Computed values

[BEEF-vdW on rescaled rev-vdW-DF2 geometries] single Ir-for-Ti substitution 4.2 Å deep in the Si-terminated C49-TiSi2(021) slab, a shortest, c intermediate, b longest axis (remark: the same calculation in rev-vdW-DF2 missed its lab check on pure metals; the real surface would probably be partly covered by its own adatoms): substitution energy E_sub (Ir on the Ti site, elemental solid reference states) = 2.12 eV, segregation energy ΔE_seg referenced to a like site 4.5 Å beneath the surface (negative values favour this site) = -0.01 eV
[BEEF-vdW on rescaled rev-vdW-DF2 geometries] one Nb dopant at a first-layer Cu lattice site of the Cu(110) slab (remark: the same calculation in rev-vdW-DF2 missed its lab check on pure metals): substitution energy E_sub (Nb on the Cu site, elemental solid reference states) = 2.12 eV, segregation energy ΔE_seg referenced to a like site 3.7 Å beneath the surface (negative values favour this site) = 0.91 eV
[BEEF-vdW on rescaled rev-vdW-DF2 geometries] Si-terminated IrSi(011) surface with one Si atom at 1.5 Å depth replaced by Nb, lattice constants ordered b < a < c (remark: the same calculation in rev-vdW-DF2 missed its lab check on pure metals; a whole plane shifted sideways, so it may depend on the slab's size): substitution energy E_sub (Nb on the Si site, elemental solid reference states) = 1.30 eV
[RPBE on rescaled rev-vdW-DF2 geometries] substitutional Rh at a site 4.6 Å below the Pt(111) surface (remark: the same calculation in rev-vdW-DF2 missed its lab check on pure metals): substitution energy E_sub (Rh on the Pt site, elemental solid reference states) = -0.06 eV
[PBEsol on r²SCAN geometries] P on Ta's site in amorphous Cu50Ta50, mean over sites (remark: not checked against measurements; a learned potential made the glass; only 2 sites gave a value): substitution energy relative to bulk P and bulk Ta = -1.07 eV
[RPBE on r²SCAN geometries] substitutional Au on the Pd site in amorphous Pd80Si20, mean value over the sites sampled (remark: not checked against measurements; a learned potential made the glass): substitution energy relative to bulk Au and bulk Pd = 0.41 eV
[rev-vdW-DF2] Ru in place of one Ti atom 5.1 Å below the Si/Ti-terminated TiSi(210) surface, axes b < c < a (remark: this method missed its lab check on pure metals): substitution energy E_sub (Ru on the Ti site, elemental solid reference states) = 1.37 eV
[r²SCAN+rVV10 on rescaled rev-vdW-DF2 geometries] substitutional Sn replacing one Si atom in the outermost plane of the Si-terminated hexagonal MoSi2(10-11) surface (remark: the same calculation in rev-vdW-DF2 missed its lab check on pure metals): E_f(Sn_Si) with μ_Sn from solid α-Sn and μ_Si from solid Si = -0.42 eV, segregation energy ΔE_seg referenced to a like site 4.5 Å beneath the surface (negative values favour this site) = -2.53 eV
[RPBE on rescaled rev-vdW-DF2 geometries] Nb_Rh substitutional defect 0.5 Å beneath the Si-terminated MnP-type RhSi(011) surface, lattice constants ordered b < a < c (remark: the same calculation in rev-vdW-DF2 missed its lab check on pure metals): substitution energy E_sub (Nb on the Rh site, elemental solid reference states) = 1.85 eV, segregation energy ΔE_seg referenced to a like site 3.3 Å beneath the surface (negative values favour this site) = 0.21 eV
[RPBE on rescaled rev-vdW-DF2 geometries] Nb_Rh defect 2.3 Å beneath the Al/Rh-terminated (110) surface of RhAl (remark: the same calculation in rev-vdW-DF2 missed its lab check on pure metals): substitution energy E_sub (Nb on the Rh site, elemental solid reference states) = 2.48 eV, segregation energy ΔE_seg referenced to a like site 4.3 Å beneath the surface (negative values favour this site) = -0.61 eV
[rev-vdW-DF2] Sc_Ni in NiSi(111) (Ni/Si-terminated, site depth 1.7 Å), unit cell with b < a < c, Sc leaves the site during geometry optimization (remark: this method missed its lab check on pure metals; a host atom moved far off its site; metastable, as a structure with a displaced host atom lies lower): energy to replace one nickel atom with scandium, using solid scandium and ferromagnetic solid nickel as reservoirs = 0.46 eV
[PBEsol on r²SCAN geometries] substitutional Na on the Ti site in amorphous Ti47N33O20, mean value over the sites sampled (remark: not checked against measurements; a learned potential made the glass): substitution energy relative to bulk Na and bulk Ti = 2.87 eV
[rev-vdW-DF2] substitutional Rh at a site 4.4 Å below the W(110) surface (remark: this method missed its lab check on pure metals): substitution energy E_sub (Rh on the W site, elemental solid reference states) = 0.82 eV
[RPBE on rescaled rev-vdW-DF2 geometries] Pd in place of one Mo atom 0.7 Å below the stepped Mo(321) surface (remark: the same calculation in rev-vdW-DF2 missed its lab check on pure metals): substitution energy E_sub (Pd on the Mo site, elemental solid reference states) = -0.21 eV, segregation energy ΔE_seg referenced to a like site 4.0 Å beneath the surface (negative values favour this site) = -1.05 eV
[RPBE on rescaled rev-vdW-DF2 geometries] Sc in place of one Ir atom in the top plane of the Ir(100) surface (remark: the same calculation in rev-vdW-DF2 missed its lab check on pure metals; the real surface reconstructs, unlike this one): substitution energy E_sub (Sc on the Ir site, elemental solid reference states) = -2.76 eV, segregation energy ΔE_seg referenced to a like site 3.8 Å beneath the surface (negative values favour this site) = -0.98 eV
[RPBE on rescaled rev-vdW-DF2 geometries] Nb in place of one Pd atom in the top plane of the Pd(100) surface (remark: the same calculation in rev-vdW-DF2 missed its lab check on pure metals): substitution energy E_sub (Nb on the Pd site, elemental solid reference states) = -1.70 eV, segregation energy ΔE_seg referenced to a like site 3.9 Å beneath the surface (negative values favour this site) = 1.03 eV
[r²SCAN+rVV10 on rescaled rev-vdW-DF2 geometries] one Ta atom replacing an N atom in the topmost plane of the TiN(100) surface, structural relaxation displaces tantalum from the site (remark: the same calculation in rev-vdW-DF2 missed its lab check on pure metals): energy to substitute Ta for N, with Ta from Ta(s) and N released as gaseous NH3 minus 3/2 H2 = 6.01 eV, segregation energy ΔE_seg referenced to a like site 4.3 Å beneath the surface (negative values favour this site) = -5.95 eV
[RPBE on rescaled rev-vdW-DF2 geometries] substitutional Zr at a site 3.0 Å below the Ru(10-10) surface (remark: the same calculation in rev-vdW-DF2 missed its lab check on pure metals): substitution energy E_sub (Zr on the Ru site, elemental solid reference states) = -0.63 eV, segregation energy ΔE_seg referenced to a like site 4.6 Å beneath the surface (negative values favour this site) = -0.24 eV
[rev-vdW-DF2] S in place of one N atom 0.8 Å below the N-terminated ε-TaN(10-11) surface, S relaxes off the site (remark: this method missed its lab check on pure metals): substitution energy (S taken from gaseous H2S minus H2, N returned to gaseous NH3 minus 3/2 H2) = -0.53 eV, segregation energy ΔE_seg referenced to a like site 4.8 Å beneath the surface (negative values favour this site) = -3.31 eV
[RPBE on r²SCAN geometries] substitutional Li on the Ni site in amorphous Ni55W45, mean value over the sites sampled (remark: not checked against measurements; a learned potential made the glass): substitution energy relative to bulk Li and bulk Ni = 0.81 eV
[rev-vdW-DF2] Co/Si-terminated CoSi2(110) slab with S substituted for one of its top-layer Si atoms (remark: this method missed its lab check on pure metals): S-for-Si substitutional energy with μ(S) = E(H2S, gas) − E(H2, gas) and μ(Si) = E(solid Si) per atom = -0.64 eV, segregation energy ΔE_seg referenced to a like site 3.8 Å beneath the surface (negative values favour this site) = -1.39 eV
[BEEF-vdW on rescaled rev-vdW-DF2 geometries] one substitutional H in the first layer of Ni(100) in its ferromagnetic state, H relaxed to one side of the vacancy, including the energy of vacancy formation (remark: the same calculation in rev-vdW-DF2 missed its lab check on pure metals): replacement energy of Ni by H, with ½ H2(g) as the H source and ferromagnetic solid Ni as the Ni reservoir = 0.27 eV, segregation energy ΔE_seg referenced to a like site 5.2 Å beneath the surface (negative values favour this site) = -1.21 eV
[PBEsol on r²SCAN geometries] Y on W's site in amorphous Ta40W35Si25, mean over sites (remark: not checked against measurements; a learned potential made the glass; only 2 sites gave a value): substitution energy relative to bulk Y and bulk W = 1.25 eV
[r²SCAN] substitutional La on the Zr site in amorphous Zr41Si11N48, mean value over the sites sampled (remark: not checked against measurements; a learned potential made the glass): substitution energy relative to bulk La and bulk Zr = 1.26 eV